First-principles data

## Ge5Sn3 (P3m1), -1.2% uniaxial strain along [0001]
DFT (PBE) results
mean transverse strain: 0.218 %

## hexagonal Fe2SeTe (P-6m2, no. 187), [1-100] axis strained uniaxially by +1.5%
DFT (PBEsol) results
mean transverse strain: -0.407 %

## tetragonal Ag2InGaS4 (I-4, no. 82), [001] axis strained uniaxially by -1.6%
DFT (PBE) results
mean transverse strain: 0.649 %

## HfTi3AlN3 (P-3m1), +3.6% uniaxial strain along [0001]
DFT-LDA results
mean transverse strain: -0.754 %

## hexagonal-diamond Ge (P63/mmc), +2% uniaxial strain along [11-20]
DFT (PBE) results
mean transverse strain: -0.330 %

## hexagonal Sc6NiTe2 (P-62m, no. 189), [11-20] axis strained uniaxially by -1.6%
DFT (PBEsol) results
mean transverse strain: 0.624 %

## rhombohedral Mg2TiGeO6 (R3, no. 146), [0001] axis strained uniaxially by +1%
DFT-LDA results
mean transverse strain: -0.198 %

## trigonal Si2CGe (P3m1, no. 156), [1-100] axis strained uniaxially by +2.25%
DFT (PBEsol) results
mean transverse strain: -0.559 %

## rhombohedral Mg2Cd3Te5 (R3m, no. 160), [0001] axis strained uniaxially by -1%
r2SCAN meta-GGA results
mean transverse strain: 0.287 %

## trigonal In2GaAlN4 (P3m1, no. 156), [0001] axis strained uniaxially by +2.4%
DFT (PBEsol) results
mean transverse strain: -0.577 %

## rhombohedral AgLi5AlSn (R3m, no. 160), [0001] axis strained uniaxially by -1.6%
DFT (PBEsol) results
mean transverse strain: 0.167 %

## trigonal CoPd3Cu2Sn6 (P-3m1, no. 164), [0001] axis strained uniaxially by -1%
DFT (PBEsol) results
mean transverse strain: 0.349 %

## tetragonal Ti3W2Al11 (P4mm, no. 99), [110] axis strained uniaxially by -0.8%
DFT (PBEsol) results
mean transverse strain: 0.136 %

## tetragonal PbSiGe2 (P-4m2, no. 115), [110] axis strained uniaxially by -3%
DFT (PBEsol) results
mean transverse strain: 1.061 %

## trigonal Mg4Se3Te (P3m1, no. 156), [1-100] axis strained uniaxially by -0.8%
DFT (PBEsol) results
mean transverse strain: 0.291 %

## RhCo (R-3m), +1% uniaxial strain along [1-100]
DFT (PBEsol) results
mean transverse strain: -0.255 %

## tetragonal PbGeSi14 (P-42m, no. 111), [001] axis strained uniaxially by +1.6%
DFT (PBE) results
mean transverse strain: -0.432 %

## trigonal TiMo3Fe8 (P3m1, no. 156), [0001] axis strained uniaxially by -1%
DFT-LDA results
mean transverse strain: 0.298 %

## hexagonal InGaS2 (P-6m2, no. 187), [0001] axis strained uniaxially by +3%
PBE+D3(BJ) results
mean transverse strain: -0.225 %

## tetragonal BVO4 (I-4, no. 82), [110] axis strained uniaxially by -0.8%
DFT (PBEsol) results
mean transverse strain: -0.077 %

## Ga5AlN6 (P3m1), +0.5% uniaxial strain along [11-20]
DFT (PBEsol) results
mean transverse strain: -0.126 %

## Zr3Si3N8 (R-3m), +0.5% uniaxial strain along [11-20]
DFT (PBEsol) results
mean transverse strain: -0.168 %

## PbTiSb2 (R3m), -2.4% uniaxial strain along [0001]
DFT (PBE) results
mean transverse strain: 0.842 %

## tetragonal RhAuPb4 (I422, no. 97), [110] axis strained uniaxially by -0.8%
DFT (PBEsol) results
mean transverse strain: 0.296 %